Calculated properties

Crystal	Space group	Theory	Width of hyperbolic range [eV]	Mean interband ε2 from 800 to 2500 nm
Zr₄N₃S	P6₃/mmc	r²SCAN	0.00	40
ScSe₃	Cmcm	r²SCAN+rVV10	1.92	16
Ca2Pt5Si3	Ibam	r²SCAN	0.00	43
ZnRh₄Hf₅	P4/mmm	r²SCAN	0.00	32
Pt₄Ba₂Ge₃As	P-4m2	r²SCAN	0.00	31
Zn₂NiY₂	C2/m	r²SCAN	0.00	42
AuRh₂Sc₆	Immm	r²SCAN	0.00	41
Al₂Zn₃Sr	P6/mmm	r²SCAN	0.00	45